Computed values

r2SCAN on HSE06 geometries run on monoclinic HfO2 in P21/c, S_O–Va_O center, charge -1, spin 1/2, on the O site with 3 Hf at a mean 2.08 Å and the O site with 3 Hf at a mean 2.08 Å, about C1 symmetry, nucleus: Hf with 5 O at 2.12 to 2.37 Å and 1 S at 2.37 Å, with the most spin (remark: hardly checked against measurements for such a metal; this charge is never the stable one; the orbital term is left out, and may be large; the isotropic part lacks core polarization) finished: isotropic component of the ¹⁷⁷Hf hyperfine tensor = 19.8 MHz, ¹⁷⁷Hf anisotropic hyperfine parameter b (A∥ = a + 2b) = -5.83 MHz